py-sc-fermi, on r²SCAN's energies with HSE06's band edges predicts that calcium metagermanate (Cmcm, No. 63) (put: donor, on: cation, density: 20, kelvin: 300, level: hse06-edges) has a log₁₀(n<sub>e</sub>/cm⁻³) at room temperature of 7.8 and a distance of the Fermi level below the conduction band edge (E<sub>c</sub> − E<sub>F</sub>) at room temperature of 0.66 eV.
py-sc-fermi, on r²SCAN's energies with HSE06's band edges gives post-perovskite calcium metastannate a log₁₀(n<sub>e</sub>/cm⁻³) at room temperature of 15.8, a distance of the Fermi level below the conduction band edge (E<sub>c</sub> − E<sub>F</sub>) at room temperature of 0.17 eV and a log₁₀ N<sub>D</sub> (dissolved donors, cm⁻³) of 16.5.
py-sc-fermi, on r²SCAN's energies with HSE06's band edges predicts that Sr<sub>5</sub>W<sub>3</sub>O<sub>14</sub> (Cc, No. 9) has a log₁₀(n<sub>e</sub>/cm⁻³) at room temperature of 9.1 and a distance of the Fermi level below the conduction band edge (E<sub>c</sub> − E<sub>F</sub>) at room temperature of 0.65 eV.
py-sc-fermi, on r²SCAN's energies with HSE06's band edges gives columbite-type zinc metavanadate a log₁₀(n<sub>e</sub>/cm⁻³) at room temperature of 2.7 and a distance of the Fermi level below the conduction band edge (E<sub>c</sub> − E<sub>F</sub>) at room temperature of 1.06 eV.